Simulation summary

Task: estimate the RPBE result for Cl GB diffusion, Σ5 (001) twist boundary in fcc Rh (remark: the same calculation in r2SCAN missed its lab check; may depend on the cell's width).
Answer: energy of the Cl interstitial or interstitialcy above the most stable state of Cl there 0.98 eV